Calculated properties

[transition-state theory with Eckart tunneling on PBE0-D3(BJ)//ωB97X-D3(BJ)] gas-phase Ir(hfac)(CO)2 + SiH2Cl2 oxidative addition yielding IrH(SiHCl2)(hfac)(CO)2, hfac: hexafluoroacetylacetonate (remark: the same calculation in ωB97M-V missed its lab check on rates; may be far slower at low pressure): log10(k_∞/cm³ molecule⁻¹ s⁻¹) at 100 °C = -21.7, log10(k_∞/cm³ molecule⁻¹ s⁻¹) at 200 °C = -20.4, log10(k_∞/cm³ molecule⁻¹ s⁻¹) at 300 °C = -19.5, log10(k_∞/cm³ molecule⁻¹ s⁻¹) at 400 °C = -18.9
[transition-state theory with Eckart tunneling on PW6B95-D3(BJ)//ωB97X-D3(BJ)] gas-phase formation of W(NH2)3Br2 and HBr from W(NH2)2Br3 and NH3 by protonolysis (remark: the same calculation in ωB97M-V missed its lab check on rates; strong spin-orbit coupling is left out): log10(k_∞/cm³ molecule⁻¹ s⁻¹) at 100 °C = -16.3, log10(k_∞/cm³ molecule⁻¹ s⁻¹) at 200 °C = -15.7, log10(k_∞/cm³ molecule⁻¹ s⁻¹) at 300 °C = -15.3, log10(k_∞/cm³ molecule⁻¹ s⁻¹) at 400 °C = -15.0
[transition-state theory with Eckart tunneling on ωB97M-V//ωB97X-D3(BJ)] WOCl4 + In(CH3)3 → WO(CH3)Cl3 + In(CH3)2Cl (gas-phase ligand exchange) (remark: not checked against measurements; overstated, as the saddle lies below the reactants): log10(k_∞/cm³ molecule⁻¹ s⁻¹) at 100 °C = -13.8, log10(k_∞/cm³ molecule⁻¹ s⁻¹) at 200 °C = -14.3, log10(k_∞/cm³ molecule⁻¹ s⁻¹) at 300 °C = -14.5, log10(k_∞/cm³ molecule⁻¹ s⁻¹) at 400 °C = -14.7
[transition-state theory with Eckart tunneling on r2SCAN-D4//ωB97X-D3(BJ)] gas-phase ligand exchange between Ta(N(CH3)2)5 and SiH2Cl2 yielding Ta(N(CH3)2)4(SiHCl2) and HN(CH3)2 (remark: not checked against measurements): log10(k_∞/cm³ molecule⁻¹ s⁻¹) at 100 °C = -29.6, log10(k_∞/cm³ molecule⁻¹ s⁻¹) at 200 °C = -26.8, log10(k_∞/cm³ molecule⁻¹ s⁻¹) at 300 °C = -25.0, log10(k_∞/cm³ molecule⁻¹ s⁻¹) at 400 °C = -23.6
[transition-state theory with Eckart tunneling on PBE0-D3(BJ)//ωB97X-D3(BJ)] gas-phase reaction MoOCl4 + SiCl(OSiH3)3 → Mo(OSi(OSiH3)3)Cl5, second reactant: a molecular model of a chloride; surface modeled: silica (remark: not checked against measurements): log10(k_∞/cm³ molecule⁻¹ s⁻¹) at 100 °C = -32.4, log10(k_∞/cm³ molecule⁻¹ s⁻¹) at 200 °C = -29.1, log10(k_∞/cm³ molecule⁻¹ s⁻¹) at 300 °C = -26.9, log10(k_∞/cm³ molecule⁻¹ s⁻¹) at 400 °C = -25.4
[transition-state theory with Eckart tunneling on PW6B95-D3(BJ)//ωB97X-D3(BJ)] ligand exchange Ir(hfac)(CO)2 + Al(CH3)3 → Ir(CH3)(CO)2 + Al(hfac)(CH3)2 in the gas phase, hfac: hexafluoroacetylacetonate (remark: not checked against measurements; overstated, as the saddle lies below the reactants; the pair may be trapped as a complex): log10(k_∞/cm³ molecule⁻¹ s⁻¹) at 100 °C = -18.0, log10(k_∞/cm³ molecule⁻¹ s⁻¹) at 200 °C = -17.5, log10(k_∞/cm³ molecule⁻¹ s⁻¹) at 300 °C = -17.1, log10(k_∞/cm³ molecule⁻¹ s⁻¹) at 400 °C = -16.9
[transition-state theory with Eckart tunneling on CCSD(T)//ωB97X-D3(BJ)] SnH(CH3)3 + BH3 → SnH2(CH3)2 + BH2CH3 (gas-phase ligand exchange) (remark: not checked against measurements; its basis overbinds saddles with such heavy atoms, so the barrier is probably too low): log10(k_∞/cm³ molecule⁻¹ s⁻¹) at 100 °C = -17.6, log10(k_∞/cm³ molecule⁻¹ s⁻¹) at 200 °C = -16.6, log10(k_∞/cm³ molecule⁻¹ s⁻¹) at 300 °C = -16.0, log10(k_∞/cm³ molecule⁻¹ s⁻¹) at 400 °C = -15.5
[transition-state theory with Eckart tunneling on PBE0-D3(BJ)//ωB97X-D3(BJ)] the gas-phase protolysis GeH3F + HF → GeH2F2 + H2 (remark: the same calculation in ωB97M-V missed its lab check on rates): log10(k_∞/cm³ molecule⁻¹ s⁻¹) at 100 °C = -29.4, log10(k_∞/cm³ molecule⁻¹ s⁻¹) at 200 °C = -25.8, log10(k_∞/cm³ molecule⁻¹ s⁻¹) at 300 °C = -23.5, log10(k_∞/cm³ molecule⁻¹ s⁻¹) at 400 °C = -21.8
[transition-state theory with Eckart tunneling on ωB97M-V//ωB97X-D3(BJ) (ωB97X-V for some structures)] gas-phase formation of Mo(SiHCl2)I3 and HI from MoI4 and SiH2Cl2 by silylation (remark: not checked against measurements): log10(k_∞/cm³ molecule⁻¹ s⁻¹) at 100 °C = -31.2, log10(k_∞/cm³ molecule⁻¹ s⁻¹) at 200 °C = -27.6, log10(k_∞/cm³ molecule⁻¹ s⁻¹) at 300 °C = -25.3, log10(k_∞/cm³ molecule⁻¹ s⁻¹) at 400 °C = -23.6
[transition-state theory with Eckart tunneling on r2SCAN-D4//ωB97X-D3(BJ)] gas-phase reaction of Pt(CH2CHCH2)2 with CH3OH giving the oxidative-addition product PtH(CH2CHCH2)2(CH3O) (remark: the same calculation in ωB97M-V missed its lab check on rates; may be far slower at low pressure): log10(k_∞/cm³ molecule⁻¹ s⁻¹) at 100 °C = -35.7, log10(k_∞/cm³ molecule⁻¹ s⁻¹) at 200 °C = -31.1, log10(k_∞/cm³ molecule⁻¹ s⁻¹) at 300 °C = -28.0, log10(k_∞/cm³ molecule⁻¹ s⁻¹) at 400 °C = -25.8
[transition-state theory with Eckart tunneling on CCSD(T)//ωB97X-D3(BJ)] IrHF5 + AlH3 → IrH2F4 + AlH2F (gas-phase ligand exchange) (remark: not checked against measurements; in ωB97M-V at 300 °C it's limited by collisions, so only an upper bound; needs a change of spin, so may be far slower; overstated, as the saddle lies below the reactants; a path in another spin may be far faster; strong spin-orbit coupling is left out; its basis overbinds saddles with such heavy atoms, so the barrier is probably too low): log10 of the high-pressure-limit rate constant (cm³ molecule⁻¹ s⁻¹) at 100 °C on the quartet surface = -9.4, log10 of the high-pressure-limit rate constant (cm³ molecule⁻¹ s⁻¹) at 200 °C on the quartet surface = -9.3, log10 of the high-pressure-limit rate constant (cm³ molecule⁻¹ s⁻¹) at 300 °C on the quartet surface = -9.3, log10 of the high-pressure-limit rate constant (cm³ molecule⁻¹ s⁻¹) at 400 °C on the quartet surface = -9.2
[transition-state theory with Eckart tunneling on PW6B95-D3(BJ)//ωB97X-D3(BJ)] the gas-phase protolysis Ru(Me-amd)2(CO)2 + HI → Ru(Me-amd)I(CO)2 + HMe-amd, HMe-amd: N,N'-dimethylacetamidine, Me-amd: N,N'-dimethylacetamidinate (remark: the same calculation in ωB97M-V missed its lab check on rates; overstated, as the saddle lies below the reactants; the pair may be trapped as a complex): log10(k_∞/cm³ molecule⁻¹ s⁻¹) at 100 °C = -9.8, log10(k_∞/cm³ molecule⁻¹ s⁻¹) at 200 °C = -10.4, log10(k_∞/cm³ molecule⁻¹ s⁻¹) at 300 °C = -11.0, log10(k_∞/cm³ molecule⁻¹ s⁻¹) at 400 °C = -11.4
[transition-state theory with Eckart tunneling on PBE0-D3(BJ)//ωB97X-D3(BJ)] gas-phase abstraction Cu(Me-amd) + CH3 → Cu(CH3NC(CH2)NCH3) + CH4, Me-amd: N,N'-dimethylacetamidinate (remark: not checked against measurements): log10(k_∞/cm³ molecule⁻¹ s⁻¹) at 100 °C = -16.4, log10(k_∞/cm³ molecule⁻¹ s⁻¹) at 200 °C = -15.8, log10(k_∞/cm³ molecule⁻¹ s⁻¹) at 300 °C = -15.4, log10(k_∞/cm³ molecule⁻¹ s⁻¹) at 400 °C = -15.0
[transition-state theory with Eckart tunneling on PBE0-D3(BJ)//ωB97X-D3(BJ) (ωB97X-V for some structures)] gas-phase reaction of Ni(acac)2 with HI to form Ni(acac)I and enol acetylacetone, Hacac: acetylacetone (enol), acac: acetylacetonate (remark: the same calculation in ωB97M-V missed its lab check on rates; a ground state's spin is unsure; overstated, as the saddle lies below the reactants): log10(k_∞/cm³ molecule⁻¹ s⁻¹) at 100 °C = -10.4, log10(k_∞/cm³ molecule⁻¹ s⁻¹) at 200 °C = -11.0, log10(k_∞/cm³ molecule⁻¹ s⁻¹) at 300 °C = -11.3, log10(k_∞/cm³ molecule⁻¹ s⁻¹) at 400 °C = -11.6
[transition-state theory with Eckart tunneling on ωB97M-V//ωB97X-D3(BJ)] the gas-phase oxidative addition IrCl(CO)3 + HI → IrHClI(CO)3 (remark: this method missed its lab check on rates; may be far slower at low pressure): log10(k_∞/cm³ molecule⁻¹ s⁻¹) at 100 °C = -18.6, log10(k_∞/cm³ molecule⁻¹ s⁻¹) at 200 °C = -17.6, log10(k_∞/cm³ molecule⁻¹ s⁻¹) at 300 °C = -17.0, log10(k_∞/cm³ molecule⁻¹ s⁻¹) at 400 °C = -16.5
[transition-state theory with Eckart tunneling on PBE0-D3(BJ)//ωB97X-D3(BJ)] Al(CH3)2Cl + SiH2I2 → Al(CH3)ClI + SiH2ICH3 (gas-phase ligand exchange) (remark: not checked against measurements): log10(k_∞/cm³ molecule⁻¹ s⁻¹) at 100 °C = -26.0, log10(k_∞/cm³ molecule⁻¹ s⁻¹) at 200 °C = -23.8, log10(k_∞/cm³ molecule⁻¹ s⁻¹) at 300 °C = -22.4, log10(k_∞/cm³ molecule⁻¹ s⁻¹) at 400 °C = -21.3